Simulation summary

- LiNaNb2O6 [Pmm2]: DFT (PBEsol) Θ_D (elastic) 567.9 K
- KRhS2 [R-3m]: DFT (PBEsol) Θ_D (elastic) 366.5 K
- LaInO3 [Imma]: DFT (PBEsol) Θ_D (elastic) 362.2 K
- GeN4SiZn2 [Pm]: DFT (PBEsol) Θ_D (elastic) 609.5 K
- CsMgBeF5 [P1]: DFT (PBEsol) Θ_D (elastic) 193.4 K
- GaIn2N3 [Pm]: GFN1-xTB (tight binding) Θ_D (elastic) 327.7 K
- Be5MgS4Te2 [P3m1]: r2SCAN meta-GGA Θ_D (elastic) 443.1 K
- BeZn3S2Se2 [R3m]: DFT (PBEsol) Θ_D (elastic) 345.1 K
- GeO8SrTa2 [C2/m]: DFT (PBEsol) Θ_D (elastic) 300.4 K
- HfLi2Na2O4 [C2/m]: DFT (PBEsol) Θ_D (elastic) 451.8 K
- CuO4VZn [Cmcm]: DFT (PBEsol) Θ_D (elastic) 435.6 K
- B4VW [Immm]: DFT (PBEsol) Θ_D (elastic) 758.5 K
- GeSiW [I4mm]: HSE06 hybrid DFT Θ_D (elastic) 562.3 K
- CdPbSn2Te4 [Pmmm]: DFT (PBEsol) Θ_D (elastic) 193.6 K
- Ca2NaOSb [P4/mmm]: DFT (PBEsol) Θ_D (elastic) 408.8 K
- HfRu2In [P4/mmm]: DFT (PBEsol) Θ_D (elastic) 350.9 K